compound	space group	method	result	expt.
TaRu	P4/mmm	r2SCAN	mass per unit volume 14.91 g/cm³; energy relative to competing phases 77 meV/atom; cohesive energy Ec 7.45 eV per atom; N(EF) 0.92 per eV per atom	density 14.83 g/cm³ (L1_0)
NaCd4P3	R-3m	r2SCAN+rVV10	mass per unit volume 5.25 g/cm³; energy relative to competing phases -6 meV/atom; cohesive energy Ec 2.39 eV per atom	-